DFT results

- Co-Au-Zn compound CoAu2Zn5 (I4/mmm): DFT (r2SCAN) sizes of spin moments (with spin-orbit coupling, Co) 1.68 μB